PBEsol run on ZnMg2O3 [Cc], (001)-plane biaxial strain: -1.2% finished: strain energy = 2.682 meV/atom, half-trace of the in-plane stress tensor (compression negative) = -3.053 GPa
PBEsol run on ZnGeO3 [Amm2], uniaxial ε_[010] = +2.4%, ε_⊥ = 0 finished: strain energy = 6.104 meV/atom, uniaxial stress (+ tensile, − compressive) = 5.655 GPa
r2SCAN run on zinc-blende GaSb [F-43m], shear strain of +2.25% between the [110] and [001] directions finished: strain energy = 1.956 meV/atom, shear stress component = 0.968 GPa
PET-OMat-S (machine-learned potential) run on Al2GaScN4 [Cmmm], +2.4% [100] uniaxial strain finished: strain energy = 5.540 meV/atom, uniaxial stress (+ tensile, − compressive) = 7.548 GPa
PET-OMat-S (machine-learned potential) run on tetragonal YC2 [I4/mmm], -2% biaxial strain in the (001) plane finished: strain energy = 8.944 meV/atom, half-trace of the in-plane stress tensor (compression negative) = -5.451 GPa
PET-OMAD-S (machine-learned potential) run on β-Ga2O3, (001)-plane biaxial strain: -3% finished: strain energy = 17.95 meV/atom, half-trace of the in-plane stress tensor (compression negative) = -8.940 GPa
Stillinger-Weber (force field) run on 4H-ZnS [P63mc], +4.5% shear strain between [1-100] and [11-20] finished: strain energy = 3.017 meV/atom, shear stress component = 1.194 GPa
r2SCAN run on Ga2MgSiN4 [I-42m], (001)-plane biaxial strain: -1.5% finished: strain energy = 3.963 meV/atom, half-trace of the in-plane stress tensor (compression negative) = -3.787 GPa
Tersoff (force field) run on bromellite (BeO), +1% [1-100] uniaxial strain finished: strain energy = 1.010 meV/atom, uniaxial stress (+ tensile, − compressive) = 4.392 GPa
r2SCAN run on Cu2InGaS4 [I-4], +1.8% shear strain between [001] and [110] finished: strain energy = 0.913 meV/atom, shear stress component = 0.820 GPa
PBEsol run on SrLaAuSTe2 [Cmcm], +1.6% biaxial strain in the (001) plane, other dimensions held finished: strain energy = 4.890 meV/atom, half-trace of the in-plane stress tensor (compression negative) = 1.680 GPa
r2SCAN run on ordered Cd0.5Hg0.5S [C2], (010)-plane biaxial strain: -1.2% finished: strain energy = 1.633 meV/atom, half-trace of the in-plane stress tensor (compression negative) = -0.949 GPa